Computed values

optB88-vdW predicts that BaTeF6 (space group Fdd2) (-2% uniaxial strain along [010]) (remark: doubtful) has a hole mass (harmonic mean over directions) of 5.611 m_e.
HSE06@PBE predicts that a two-dimensional crystal of As₂Sb₂STe₅ (remark: doubtful) has an electron affinity of 4.73 eV.
r2SCAN+SOC gives zirconium monotelluride (space group P6̄m2, no. 187) (+1.5% biaxial strain in the (0001) plane, other dimensions held) (remark: doubtful) a density of states within about 0.2 eV of the Fermi level of 0.151 states/eV per atom.
PBE predicts that MgZn₅O₆ (space group Cm, no. 8) (-1.2% uniaxial strain along [100]) has a volume of 12.3 Å³/atom.
LDA predicts that tungsten trisulfide (space group Pm3̄m, no. 221) has a volume of 24.4 Å³/atom.
PBEsol predicts that Mg6TeSeO12 (space group R-3) has a formation energy of -2.14 eV/atom.
PBE predicts that YH₂F (space group P4/mmm, no. 123) has a volume of 19.8 Å³/atom.
PET-OMat-S (machine-learned potential) gives Cd₅SSe₂Te₂ (space group R3m, no. 160) a formation energy of -0.39 eV/atom.
PBEsol predicts that BaPbTi₂O₆ (space group Amm2, no. 38) (+0.8% uniaxial strain along [001]) (remark: doubtful) has a hole mass (harmonic mean over directions) of 1.257 m_e.
r2SCAN gives Y₆ScInN₈ (space group C2/m, no. 12) (+4.5% uniaxial strain along [100]) a lattice constant a of 23.24 Å, a lattice constant b of 3.387 Å, a lattice constant c of 5.894 Å, a density of 5.796 g/cm³, a mean distance to the nearest neighbour of 2.406 Å and a shortest distance from Y to its first shell of neighbours of 2.402 Å.
WC gives KNaCr₂Se₄ (space group C2/m, no. 12) (spins ferromagnetic) (remark: doubtful) a mean electron effective mass of 0.38 m_e.
r2SCAN gives Ru3Sb (space group Pm-3m) (remark: doubtful) a mean Fermi velocity of 2.403 10⁵ m/s.
PBEsol gives Na₅LiS₆ (space group Amm2, no. 38) (+2.4% biaxial strain in the (010) plane) a hole mass (harmonic mean over directions) of 0.950 m_e, an energy relative to the unstrained cell of 4.111 meV/atom and a mean in-plane stress, positive in tension of 1.410 GPa.
PET-MAD-S 1.6 (machine-learned potential) gives Ga₆N₂As₃Sb (space group P3m1, no. 156) (remark: without LO-TO splitting) a highest zone-center phonon frequency of 616 cm-1.
HSEsol predicts that a two-dimensional crystal of germanium selenide (+4.8% uniaxial strain along a shortest lattice vector, other dimensions held) has an electron affinity of 3.67 eV.
r2SCAN gives Ti2SiN (space group R-3m) a density of states within about 0.2 eV of the Fermi level of 0.641 states/eV per atom and a mean Fermi velocity of 4.219 10⁵ m/s.